Simulation summary

r2SCAN+rVV10 gives In3AlSe6 (space group P1) a density ρ of 5.08 g/cc, an E_hull (compound itself excluded from the hull) of 5 meV per atom and an atomization energy per atom of 3.54 eV per atom.
r2SCAN predicts that MgAl2 (space group Immm) has a calculated band gap of 0.00 eV.